{"formula": "a 4-atom In cluster on bare Si(100), with buckled dimers (p(2×2))", "case": "lowest heaped or upright form", "xc": "r²SCAN+rVV10", "shortest In-In distance within the cluster [Å]": 2.90, "shortest distance to a surface Si atom [Å]": 2.61, "net Bader charge on the cluster [e]": 0.76, "net Hirshfeld spin moment on the cluster [μB]": 0.0, "adhesion energy against the free cluster frozen in this shape (positive if bound) [eV]": 5.79}